DFT results

| Compound | Symmetry | Theory | Average DOS within approximately ±0.4 eV of the Fermi level [states/eV per atom] |
|---|---|---|---|
| Al (aluminium) | Fm3̄m, no. 225 | PBE+D3(BJ) | 0.410 |